BEEF-vdW (VASP) gives O2 on an O-precovered Rh monolayer on Pt(111) (1/4 ML O) a O2 dissociation barrier of 0.00 eV, a O2 dissociative adsorption energy of -3.41 eV and a work function before O2 arrives of 5.80 eV.
a tunnelling model on r²SCAN (VASP, relaxed, force limit: 0.01) gives Ga for Si in plane 2 (site 1, with 1 Ge and 3 Si as neighbours) at a contact of amorphous Ti0.62(Si,Ge)0.38 on Si0.5Ge0.5, sample 3 a log10 of the contact resistivity in Ω cm² of -9.15.
PET-MAD (a learned potential, grain ang: 16, relaxed ang: 12) predicts that a Σ13(134) grain boundary in Cu with S in hole 1 and C in hole 2 and O for its roomy atom has a segregation energy per defect of -0.727 eV, a boundary energy of -0.157 J/m² and an excess volume of 1.22 Å.
r²SCAN predicts that a (20-21) boundary between two Ru grains has a boundary energy of 1.01 J/m², an excess volume of 0.103 Å and a specific resistance of 0.4794 fΩ m².
a tunnelling model on HSE06 + SOC predicts that Se for Ge in plane 2 (site 3, with 1 Ti and 4 Ge as neighbours) at a contact of amorphous Ti0.50Ge0.50 on Ge, sample 1 has a log10 of the contact resistivity in Ω cm² of -9.40.
the mean of r²SCAN and BEEF-vdW gives an oxygen adlayer on a Re(0001) slab strained by +1.5% a O adsorption energy at 1/4 ML of -3.66 eV, a O adsorption energy from 1/4 to 1/2 ML of -3.52 eV, a O adsorption energy from 1/2 to 1 ML of -3.06 eV, a change in work function at 1/4 ML of 0.10 eV, a upright O vibration at 1/4 ML of 525 cm⁻¹ and an energy of swapping the top two layers under oxygen of 0.00 eV/atom.
PET-MAD (a learned potential) gives P hopping along O-Si⁴⁺-O at a Si(110)/SiO2 interface, model C (around 5: Si-O-Si 129° and 154°) at -4.0% strain a formation energy relative to the atom in crystalline Si of 4.61 eV and an energy change in the hop of 0.101 eV.
LDA (VASP, on a learned potential's structure, mesh ang: 45) predicts that form 2 of the Σ13(510) CSL boundary in Cu has a boundary energy of 1.17 J/m².
PET-MAD (a learned potential) gives O2 on an O-precovered Rh monolayer on Ir(111) (1/2 ML O) a O2 dissociation barrier of 0.00 eV and a O2 dissociative adsorption energy of -3.70 eV.
r²SCAN (VASP, unrelaxed) gives boron replacing silicon at site 2, surrounded by 2 Ti, 3 Ge and 2 Si, in an amorphous Ti0.50(Si,Ge)0.50 film contacting Si0.5Ge0.5 (sample 1) a segregation energy from the bulk of -0.799 eV and a shift of the electron barrier of 0.0673 eV.
a tunnelling model on HSE06 + SOC gives substitutional S on Ge site 3 (4 Ti and 3 Si neighbors) in the amorphous Ti0.50(Si,Ge)0.50 contact film on Si0.5Ge0.5 (wide sample 3) a log10 of the contact resistivity in Ω cm² of -8.85.
PET-MAD (a learned potential) predicts that a Σ13(320) grain boundary in Mo with C in hole 1 and O in hole 2 and C for its tight atom has a segregation energy per defect of -1.96 eV, a boundary energy of -0.943 J/m² and an excess volume of 0.565 Å.
PET-MAD (a learned potential) gives O on the W(110)-supported Ti monolayer with an interlayer of Ru a O adsorption energy at 1/4 ML of -6.68 eV, a O adsorption energy from 1/4 to 1/2 ML of -6.66 eV, a O adsorption energy from 1/2 to 1 ML of -5.60 eV and a upright O vibration at 1/4 ML of 508 cm⁻¹.
PET-MAD (a learned potential) gives Mo Σ9(221) GB (form II) a boundary energy of 2.09 J/m² and an excess volume of 0.182 Å.
PET-MAD (a learned potential) predicts that O adsorbed on monolayer Ni on Re/Ru(0001) under -2.5% strain has a O adsorption energy at 1/4 ML of -3.39 eV, a O adsorption energy from 1/4 to 1/2 ML of -2.61 eV, a O adsorption energy from 1/2 to 1 ML of -1.43 eV and a upright O vibration at 1/4 ML of 469 cm⁻¹.
PET-MAD (a learned potential) gives As migration along the Ge–NH–Si⁴⁺ path at the Si(111)/SiO2 interface under -5.0% strain (Ge replacing Si³⁺, NH replacing O, model A, across 33, Si–O–Si angle 149°) a formation energy relative to the atom in crystalline Si of 2.95 eV and an energy change in the hop of 0.884 eV.
r²SCAN (VASP, unrelaxed) gives the S-for-Si substitution in layer 1 of wide a-Ti0.50Si0.50/Si interface sample 3 (site 7, NN: 5 Ti + 2 Si) a segregation energy from the bulk of -2.03 eV and a shift of the electron barrier of -0.0314 eV.
LDA (SIESTA, on a learned potential's structure, single-ζ) gives the Mo Σ9(114) GB with S and C interstitials at sites 1 and 3, respectively a specific resistance of 1.162 fΩ m².
r²SCAN predicts that Sn substituting for Si in atomic layer 1 of the interface between amorphous Ti0.50Si0.50 and Si (site 2, coordinated by 2 Ti and 2 Si, sample 10) has a volume added by the dopant of 5.99 Å³, an energy left once the dopant is taken out of 0.00053 eV and a volume change left once the dopant is taken out, in size of 0.13 Å³.
PET-MAD (a learned potential) gives the +2%-strained Al(1 ML)/Ag(111) surface with adsorbed oxygen a O adsorption energy at 1/4 ML of -5.27 eV, a O adsorption energy from 1/4 to 1/2 ML of -5.90 eV, a O adsorption energy from 1/2 to 1 ML of -6.75 eV and a upright O vibration at 1/4 ML of 370 cm⁻¹.
r²SCAN (VASP, relaxed) predicts that a-Y0.33Si0.67/Si (contact sample 4, dopant: As_Si, plane 3, site 3, NN: 4 Si) has a segregation energy from the bulk of -0.429 eV, a shift of the electron barrier of -0.644 eV and a volume added by the dopant of 5.58 Å³.
ωB97M-V (PySCF, def2-TZVPD) predicts that the formation of H3Si–CHF–GeH3 from CHF and H3Si–GeH3 by insertion has an insertion barrier of 1.97 kJ/mol, a reaction energy of -318.35 kJ/mol and a singlet-triplet gap of the attacker of 68.05 kJ/mol.
the mean of r²SCAN and BEEF-vdW predicts that oxygen on Pt(111) at -1.3% strain (remark: the structure didn't stay intact) has a O adsorption energy at 1/4 ML of -0.925 eV, a O adsorption energy from 1/4 to 1/2 ML of -0.361 eV, a O adsorption energy from 1/2 to 1 ML of 0.874 eV, a upright O vibration at 1/4 ML of 474 cm⁻¹ and an energy of swapping the top two layers under oxygen of 0.00 eV/atom.
kinetic Monte Carlo on BEEF-vdW (Quantum ESPRESSO) gives oxygen on Os(0001), after 100 L of O2 at 300 K an oxygen coverage of 0.68 ML.
HSE06 + SOC predicts that interstitial Sb in the amorphous film of an a-Zr0.50Si0.50/Si contact (site 2, 4 Zr and 5 Si neighbors, sample 2) has a segregation energy from the bulk of -1.25 eV and a shift of the electron barrier of 0.0502 eV.
a tunnelling model on r²SCAN (VASP, relaxed) gives As for Si in plane 3 (site 4, with 4 Si as neighbours) at a contact of amorphous Ti0.50Si0.50 on Si, sample 17 a log10 of the contact resistivity in Ω cm² of -9.36.
PET-MAD (a learned potential) predicts that a Σ3(111) grain boundary in Mo with S in hole 1 and S in hole 3 and its roomy atom taken out has a segregation energy per defect of -2.18 eV, a boundary energy of -1.81 J/m² and an excess volume of 2.06 Å.
HSE06 (CP2K, on a learned potential's structure, spin orbit: False) predicts that arsenic diffusing via Si⁰–Si³⁺–O at the -7.0%-strained SiO2/Si(111) interface with net charge -1 (model A, entry 13: Si–Si bond length 2.34 Å, Si–O–Si bond angle 133°) has a formation energy relative to the atom in crystalline Si and a host with the same charge of 1.36 eV and an energy change in the hop of 4.72 eV.
LDA (SIESTA, unrelaxed, minimal basis) gives a (11-23) Ru grain boundary containing one S atom in each of interstitial voids 1 and 2 a specific resistance of 0.5179 fΩ m².
PET-MAD (a learned potential) gives oxygen adsorbed on Nb(110) after dosing 300 L O2 at 200 K an adsorption energy of the last O atoms of -4.93 eV and a mean O adsorption energy of -5.49 eV.
CCSD(T) (Psi4, jul-cc-pV(D+d)Z) predicts that the formation of H3Si–BF–GeH3 from BF and H3Si–GeH3 by insertion has an insertion barrier of 122.27 kJ/mol, a reaction energy of -135.31 kJ/mol and a singlet-triplet gap of the attacker of 336.80 kJ/mol.
PET-MAD (a learned potential) predicts that a Σ5(310) Cu GB with C_i at site 1 has a segregation energy per defect of -0.598 eV and an excess volume of 0.434 Å.